First-principles data

the gas-phase EI fragmentation LaF2 + e⁻ → [LaF]⁺ + F + 2e⁻ was studied in CCSD(T)//ωB97X-D3(BJ) (remark: not checked against measurements), where its thermochemical threshold energy at 0 K equals 12.20 eV.